Crystal & Space group & Functional & λ$_{dip}$ (reflectance) [nm] & Reflectance at the dip minimum [%] \\
\hline
orthorhombic Ca$_2$Au$_3$In$_4$ & Pnma, #62 & r2SCAN & 570 & 59 \\
tetragonal Rh$_5$SnSi & P4/mmm, #123 & r2SCAN & 530 & 55 \\
Ca2Pd4SbAs3 & P-4m2 & r2SCAN & 450 & 25 \\
tetragonal CsCu$_4$Se$_3$ & P4/mmm, #123 & r2SCAN & 660 & 17 \\
SrYCu2 & Amm2 & r2SCAN & 400 & 34 \\
SrMg4Ge2 & P42/mnm & r2SCAN & 410 & 55 \\
Y5AuZn4 & P4/mmm & r2SCAN & 400 & 44 \\
orthorhombic Sc$_3$As$_2$ & Pnma, #62 & r2SCAN & 630 & 32 \\
ZrTiGa2 & P4/mmm & r2SCAN & 520 & 46 \\
HfPd6Te & P4/mmm & r2SCAN & 690 & 46 \\
orthorhombic CaAuGe$_2$ & Cmcm, #63 & r2SCAN & 520 & 39 \\
CrB-type YbSi & Cmcm, #63 & r2SCAN & 620 & 34 \\
tetragonal ScMg$_5$Ag$_4$ & P4/mmm, #123 & r2SCAN & 570 & 68 \\
orthorhombic YIrSi$_2$ & Immm, #71 & r2SCAN & 460 & 37 \\
hexagonal Ti$_4$C$_2$SbSe & P$\bar{6}$m2, #187 & r2SCAN & 420 & 35 \\
Hf4MoPd3 & P4/mmm & r2SCAN & 440 & 34 \\
rhombohedral YZr$_3$Rh$_4$ & R$\bar{3}$m, #166 & r2SCAN & 410 & 40 \\
tetragonal Sc$_4$Ru$_5$In & P4/mmm, #123 & r2SCAN & 610 & 34 \\
orthorhombic ordered ZrAsTe$_{0.5}$Se$_{0.5}$ & Imm2, #44 & r2SCAN & 460 & 40 \\
tetragonal Au$_2$HfIn & P4/mmm, #123 & r2SCAN & 450 & 51 \\
tetragonal Ta$_2$NbRh$_9$ & P4/mmm, #123 & r2SCAN & 520 & 59 \\
tetragonal LaTc$_2$Al$_2$B & P4/mmm, #123 & r2SCAN & 490 & 33 \\
Mg5Ag5Zn2 & R-3m & r2SCAN & 580 & 57 \\
cubic PdPtZnIn & F$\bar{4}$3m, #216 & r2SCAN & 410 & 29 \\